First-principles data

Compound	Symmetry	Method	Result
Lu2IBr5	F222	r²SCAN, quasi-harmonic to first order	mean linear thermal expansion coefficient at 300 K from r2SCAN 20.5 ppm/K; mode-averaged Grüneisen parameter at 300 K calculated with the r²SCAN functional 0.51; thermal pressure coefficient αK_T at 300 K calculated with r²SCAN 0.43 MPa/K
CuTaMoO6	#4	HSE	calculated E_gap 1.5 eV
Ba4ZrN4	#2	HSE	calculated E_gap 1.8 eV
LiCa3Al6O12	#160	r²SCAN, Reuss's bound at 300 K	r2SCAN-calculated K_Reuss at 300 K 46.1 GPa